DFT results

formula  space group  method  computed band gap [eV]
Ag2HgSiS4  #31  WC  0.50